DFT results

HSE06+D3(BJ) run on Nb2MoS5Se (Cm) finished: density of states within about 0.4 eV of the Fermi energy = 0.480 states/eV per atom